Relaxed structures from a DFT study of Ti on Zr's site at the coherent twin boundary through the cations on (111) in ZrN (Fm-3m)

They can include metastable forms and reference structures, such as a clean host or a free molecule. Learned potentials proposed many of the starting structures, and made any amorphous part.

A guest at one site (N126TiZr125), relaxed in r2SCAN:
252
Lattice="9.7285 0 0 -4.8643 8.4252 0 0 0 37.2119" pbc="T T T"
Ti 1.621 0.936 1.281
Zr 4.84 0.936 1.275
Zr 8.132 0.936 1.275
Zr 0.013 3.723 1.275
Zr 3.23 3.723 1.275
Zr 6.486 3.745 1.281
Zr -1.633 6.574 1.275
Zr 1.621 6.553 1.271
Zr 4.876 6.574 1.275
N 0.036 1.852 2.557
N 3.207 1.852 2.557
N 6.486 1.867 2.574
N -1.617 4.683 2.574
N 1.621 4.679 2.583
N 4.86 4.683 2.574
N -3.243 7.53 2.557
N -0.001 7.49 2.583
N 3.244 7.49 2.583
Zr 0.012 0.007 3.88
Zr 3.231 0.007 3.88
Zr 6.486 0.005 3.899
Zr 1.621 2.795 3.88
Zr 4.869 2.811 3.901
Zr 8.102 2.811 3.901
Zr -0.004 5.614 3.899
Zr 3.247 5.614 3.899
Zr 6.486 5.611 3.901
N 1.621 0.936 5.247
N 4.858 0.932 5.247
N 8.114 0.932 5.247
N 0.007 3.741 5.247
N 3.236 3.741 5.247
N 6.486 3.745 5.243
N -1.621 6.561 5.247
N 1.621 6.553 5.248
N 4.864 6.561 5.247
Zr -0.002 1.873 6.557
Zr 3.244 1.873 6.557
Zr 6.486 1.876 6.552
Zr -1.625 4.679 6.552
Zr 1.621 4.681 6.561
Zr 4.868 4.679 6.552
Zr -3.243 7.487 6.557
Zr 0.001 7.489 6.561
Zr 3.242 7.489 6.561
N 0.001 0 7.835
N 3.242 0 7.835
N 6.486 0.002 7.836
N -1.621 2.808 7.838
N 1.621 2.808 7.835
N 4.864 2.808 7.838
N -3.243 5.617 7.838
N -0.002 5.616 7.836
N 3.245 5.616 7.836
Zr 1.621 0.936 9.24
Zr 4.864 0.937 9.239
Zr 8.107 0.937 9.239
Zr 0 3.744 9.239
Zr 3.243 3.744 9.239
Zr 6.486 3.745 9.24
Zr -1.622 6.553 9.239
Zr 1.621 6.553 9.24
Zr 4.865 6.553 9.239
N 0 0 10.642
N 3.243 0 10.642
N 6.486 -0.001 10.642
N -1.621 2.808 10.642
N 1.621 2.809 10.642
N 4.864 2.808 10.642
N -3.243 5.617 10.642
N 0.001 5.617 10.642
N 3.242 5.617 10.642
Zr 0 1.872 11.923
Zr 3.243 1.872 11.923
Zr 6.486 1.873 11.923
Zr -1.622 4.68 11.923
Zr 1.621 4.681 11.924
Zr 4.865 4.68 11.923
Zr -3.243 7.489 11.923
Zr 0 7.489 11.924
Zr 3.243 7.489 11.924
N 1.621 0.936 13.232
N 4.864 0.936 13.233
N 8.107 0.936 13.233
N 0 3.745 13.233
N 3.243 3.745 13.233
N 6.486 3.745 13.233
N -1.621 6.553 13.233
N 1.621 6.553 13.233
N 4.864 6.553 13.233
Zr 0 0 14.585
Zr 3.243 0 14.585
Zr 6.486 0 14.586
Zr -1.621 2.808 14.586
Zr 1.621 2.808 14.585
Zr 4.864 2.808 14.586
Zr -3.243 5.617 14.586
Zr 0 5.617 14.586
Zr 3.243 5.617 14.586
N 0 1.872 15.908
N 3.243 1.872 15.908
N 6.486 1.872 15.907
N -1.622 4.681 15.907
N 1.621 4.68 15.907
N 4.864 4.681 15.907
N -3.243 7.489 15.908
N 0 7.489 15.907
N 3.243 7.489 15.907
Zr 1.621 0.936 17.221
Zr 4.865 0.936 17.221
Zr 8.107 0.936 17.221
Zr 0 3.745 17.221
Zr 3.243 3.745 17.221
Zr 6.486 3.745 17.221
Zr -1.621 6.553 17.221
Zr 1.621 6.553 17.221
Zr 4.864 6.553 17.221
N 0 0 18.551
N 3.243 0 18.551
N 6.486 0 18.551
N -1.621 2.808 18.551
N 1.621 2.808 18.551
N 4.864 2.808 18.551
N -3.243 5.617 18.551
N 0 5.617 18.551
N 3.243 5.617 18.551
Zr 0 1.872 19.881
Zr 3.243 1.872 19.881
Zr 6.486 1.872 19.881
Zr -1.622 4.681 19.881
Zr 1.621 4.68 19.881
Zr 4.864 4.681 19.881
Zr -3.243 7.489 19.881
Zr 0 7.489 19.881
Zr 3.243 7.489 19.881
N 1.621 0.936 21.194
N 4.864 0.936 21.194
N 8.107 0.936 21.194
N 0 3.745 21.194
N 3.243 3.745 21.194
N 6.486 3.745 21.195
N -1.621 6.553 21.194
N 1.621 6.553 21.194
N 4.864 6.553 21.194
Zr 0 0 22.516
Zr 3.243 0 22.516
Zr 6.486 0 22.517
Zr -1.621 2.808 22.516
Zr 1.621 2.808 22.516
Zr 4.864 2.808 22.516
Zr -3.243 5.617 22.516
Zr 0 5.617 22.517
Zr 3.243 5.617 22.517
N 0 1.872 23.869
N 3.243 1.872 23.869
N 6.486 1.873 23.869
N -1.622 4.68 23.869
N 1.621 4.681 23.869
N 4.865 4.68 23.869
N -3.243 7.489 23.869
N 0 7.489 23.869
N 3.243 7.489 23.869
Zr 1.621 0.936 25.178
Zr 4.864 0.936 25.179
Zr 8.107 0.936 25.179
Zr 0 3.744 25.179
Zr 3.243 3.744 25.179
Zr 6.486 3.745 25.179
Zr -1.622 6.553 25.179
Zr 1.621 6.553 25.179
Zr 4.864 6.553 25.179
N 0 0 26.46
N 3.243 0 26.46
N 6.486 0 26.46
N -1.621 2.808 26.459
N 1.621 2.808 26.46
N 4.864 2.808 26.459
N -3.243 5.617 26.459
N 0 5.617 26.46
N 3.243 5.617 26.46
Zr 0 1.872 27.863
Zr 3.243 1.872 27.863
Zr 6.486 1.872 27.863
Zr -1.621 4.681 27.863
Zr 1.621 4.68 27.863
Zr 4.864 4.681 27.863
Zr -3.243 7.489 27.863
Zr 0 7.489 27.863
Zr 3.243 7.489 27.863
N 3.244 0 29.266
N 6.486 0 29.266
N 9.728 0 29.266
N -1.622 2.809 29.264
N 1.621 2.809 29.266
N 4.865 2.809 29.264
N -3.243 5.616 29.264
N 0 5.617 29.266
N 3.243 5.617 29.266
Zr 1.621 0.936 30.543
Zr 4.864 0.938 30.546
Zr 8.107 0.938 30.546
Zr -0.001 3.743 30.546
Zr 3.244 3.743 30.546
Zr 6.486 3.745 30.548
Zr -1.623 6.552 30.546
Zr 1.621 6.553 30.543
Zr 4.866 6.552 30.546
N 0.001 1.872 31.856
N 3.242 1.872 31.856
N 6.486 1.868 31.855
N -1.618 4.683 31.855
N 1.621 4.682 31.855
N 4.86 4.683 31.855
N -3.243 7.49 31.856
N 0.001 7.488 31.855
N 3.241 7.488 31.855
Zr 0.001 0 33.209
Zr 3.242 0 33.209
Zr 6.486 0 33.21
Zr 1.621 2.808 33.209
Zr 4.867 2.81 33.207
Zr 8.105 2.81 33.207
Zr 0 5.617 33.21
Zr 3.243 5.617 33.21
Zr 6.486 5.614 33.207
N 1.621 0.936 34.531
N 4.858 0.938 34.53
N 8.113 0.938 34.53
N 0.001 3.738 34.53
N 3.242 3.738 34.53
N 6.486 3.745 34.531
N -1.626 6.557 34.53
N 1.621 6.553 34.532
N 4.869 6.557 34.53
Zr 6.486 1.869 35.836
Zr -1.619 4.682 35.836
Zr 1.621 4.683 35.835
Zr 4.861 4.682 35.836
Zr 0.002 7.488 35.835
Zr 3.24 7.488 35.835
Zr 0.013 1.865 35.857
Zr 3.23 1.865 35.857
Zr -3.243 7.503 35.857
N 0.033 0.019 37.187
N 3.21 0.019 37.187
N 6.486 0.004 37.168
N -1.621 2.808 37.163
N 1.621 2.77 37.187
N 4.863 2.808 37.163
N -3.243 5.618 37.163
N -0.004 5.615 37.168
N 3.247 5.615 37.168
